{"compound": "rearranged form of amorphous Si3N4 with NH2 and NH", "system": "one impact of a neutral 5 eV H atom, incident along the normal, aimed at a point 0.1 Å from the highest Si atom, on a line that passes 0.60 Å from H 0.7 Å above the top and 0.66 Å from N at the top, slab at 0 K, depths below the host's highest atom, negative above it", "method": "r2SCAN molecular dynamics", "remark": "one trajectory, not a mean; a learned potential made the glass", "projectile depth after 0.3 fs [Å]": -3.49, "projectile depth after 2.3 fs [Å]": -2.86, "projectile depth after 4.4 fs [Å]": -2.23, "projectile depth after 6.4 fs [Å]": -1.61, "projectile depth after 8.5 fs [Å]": -1.08, "projectile depth after 8.9 fs [Å]": -1.00}
{"compound": "a-SiO2 with 1.4 free OH/nm²", "system": "one impact of a neutral 35 eV Ar atom, incidence: normal, impact parameters: 0.34 Å (O, 0.6 Å deep) and 1.46 Å (Si, 1.2 Å deep), slab temperature: 0 K, depth origin: topmost host atom, positive downward", "method": "r2SCAN molecular dynamics", "remark": "one trajectory, not a mean; a learned potential made the glass", "projectile depth after 38.3 fs [Å]": 0.46, "projectile depth after 51.6 fs [Å]": 0.87, "projectile depth after 92.1 fs [Å]": 1.96, "projectile depth after 135.4 fs [Å]": 2.99, "projectile depth after 216.9 fs [Å]": 3.67, "projectile depth after 325.6 fs [Å]": 2.78}